{"compound": "VRu3Si2", "space_group": "P4/mmm", "system": "neutral Ru vacancy (14-fold site), 24-atom cell", "method": "HSE12s", "density of states N(E) averaged over approximately E_F ± 0.4 eV [states/eV per atom]": 0.264, "electron spin polarization in an energy window around E_F [%]": 22.33, "net spin magnetisation per cell [μB]": 5.593, "maximum site-projected spin moment [μB]": 1.537}
{"compound": "AlNiRhY2 (100)", "space_group": "Imm2", "system": "8.2 Å thick", "method": "LDA", "WF [eV]": 3.72}
{"compound": "Ni2Fe3Mn2 (100)", "space_group": "C2/m", "system": "4.9 Å thick", "method": "SCAN+rVV10", "remark": "not the ground state; doubtful", "WF [eV]": 4.55}
{"compound": "HfTiN2", "space_group": "R-3m", "method": "r²SCAN", "a-axis lattice constant [Å]": 3.120, "c-axis length [Å]": 15.11}
{"compound": "MgCs2Br2Cl2", "space_group": "I4/mmm", "method": "GGA-PBEsol", "bulk elastic modulus [GPa]": 19}
{"compound": "Hf4NO", "space_group": "P-1", "system": "neutral vacancy on the nitrogen sublattice, 36-atom simulation cell, with respect to the elemental phases", "method": "r²SCAN", "ΔE_f [eV]": 3.76}
{"compound": "KCuS", "space_group": "P63/mmc", "system": "neutral K vacancy, 24-atom cell, from the pure elements", "method": "PET-OMat-S (machine-learned potential)", "ΔE_f [eV]": 1.43}
{"compound": "Au5MgSr", "space_group": "I-4m2", "method": "HSE06", "remark": "doubtful: it includes the strain energy of another functional's geometry", "formation energy from the elements [eV atom⁻¹]": -0.53}